Formula & Symmetry & Case & Theory & Remark & Surface energy [J m⁻²] & measured \\
\hline
germanium dioxide (GeO₂) & C2/m & (001) facet, 19.2 Å thin film & GGA-PBE & - & 0.3 & - \\
(112̄0) CuPtCo surface & P3m1 & 6.6 Å thin film & r2SCAN meta-GGA & doubtful: it includes the strain energy of another functional's geometry & 1.9 & - \\
(110) rock-salt sodium chloride surface & Fm3̄m & 9.9 Å thin film & PBE+D3 & - & 0.5 & NaCl (Fm-3m): surface energy 0.3 J/m² (single crystal) \\
(100) VScSi₂ surface & Pmn2₁ & 7.2 Å thin film & optB88-vdW & doubtful: it includes the strain energy of another functional's geometry & 1.8 & - \\
SnF2 & P41212 & (001) surface, 10.7 Å film & PET-OMAD-S (machine-learned potential) & - & 0.2 & - \\
(001) CuAl surface & Pmmn & 20.7 Å thin film & EAM (force field) & - & 1.2 & - \\
(100) Te₅Se surface & C2 & 5.9 Å thin film & r2SCAN+rVV10 & doubtful: the cell's symmetry or starting geometry may have kept it from a lower structure & 0.5 & - \\
MnP-type NiSi & Pnma & (100) surface, 5.2 Å film & vdW-DF-C09 & doubtful: it includes the strain energy of another functional's geometry & 2.7 & - \\
(100) SiGeO₄ surface & P2₁ & 4.4 Å thin film & PET-OMat-S (machine-learned potential) & - & 0.5 & - \\
Fe2CoNi & Pmmm & (110) surface, 3.9 Å film & EAM (force field) & - & 1.6 & - \\
GaAl2Sb3 & Imm2 & (100) surface, 6.5 Å film & PET-OMAD-S (machine-learned potential) & - & 0.6 & - \\
(112̄0) Sn₃CGe₂ surface & P3m1 & 6.2 Å thin film & GGA-PBE & - & 0.3 & - \\
Ra & Im-3m & (110) surface, 17.9 Å film & GGA-PBEsol & - & 0.3 & - \\
D019 MgCd3 & P63/mmc & (0001) surface, 5.1 Å film & r2SCAN meta-GGA & doubtful: it includes the strain energy of another functional's geometry & 0.6 & - \\
(112̄0) GaInNSb surface & R3m & 3.9 Å thin film & SevenNet-l3i5 (machine-learned potential) & - & 0.2 & - \\
(010) Nb₃Zr surface & Cmmm & 4.8 Å thin film & ADP (force field) & - & 1.2 & - \\
(112̄0) GeSiCSn surface & R3m & 5.6 Å thin film & GGA-PBEsol & - & 1.2 & - \\
(100) D022 titanium trialuminide surface & I4/mmm & 3.8 Å thin film & r2SCAN meta-GGA & doubtful: it includes the strain energy of another functional's geometry & 1.9 & - \\
(112̄0) GaZnPtSr surface & R3m & 10.9 Å thin film & revPBE & doubtful: it includes the strain energy of another functional's geometry & 0.7 & - \\
(001) β-cesium chloride surface & - & 13.8 Å thin film & GGA-PBEsol & - & 0.1 & - \\
(100) tetragonal diplatinum silicide surface & - & 5.9 Å thin film & GGA-PBE & doubtful: it includes the strain energy of another functional's geometry & 1.5 & - \\
BaSnS2 & P21/c & (010) surface, 6.0 Å film & GGA-PBE & doubtful: it includes the strain energy of another functional's geometry & 0.2 & - \\
(100) Al₂YN₃ surface & P2₁/m & 11.1 Å thin film & SevenNet-l3i5+D3(BJ) (machine-learned potential) & - & 3.0 & - \\
(111) fcc aluminum surface & - & 18.7 Å thin film & EAM (force field) & - & 0.9 & Al (Fm-3m): mean surface energy 1.08 J/m² (at the melting point) \\